DFT results

* AlSb in F-43m, recoiling Sb atom, bonded to 4 Al, 144-atom cell at 0 K, kicked along [-0.08 -1 -0.75], 33° from pointing at a bonded neighbour, on a line that passes 0.7 Å from the Sb atom 4.3 Å ahead, one trajectory after a recoil of 24.8 eV: r2SCAN molecular dynamics E_kin of the PKA at 75.66 fs 2.33 eV, E_kin of the PKA at 116.01 fs 0.63 eV, E_kin of the PKA at 173.01 fs 0.01 eV, E_kin of the PKA at 255.8 fs 0.15 eV, E_kin of the PKA at 382.16 fs 0.97 eV, E_kin of the PKA at 575.26 fs 0.40 eV